Q: What does r2SCAN on HSE06 geometries give for B_Si-Oᵢ in 4H-carborundum (4H polytype, charge 0, spin 1/2, on the hexagonal site of Si, about C1 symmetry, nucleus: C with 1 O at 1.44 Å and 3 Si at 1.86 to 1.88 Å, 3.62 Å from the atom with the most spin) (remark: in a test radical the isotropic part was over 25% off the all-electron value)?
A: The isotropic ¹³C hyperfine coupling constant is 14.5 MHz and the dipolar ¹³C hyperfine coupling constant T (A∥ = a_iso + 2T) is 3.64 MHz.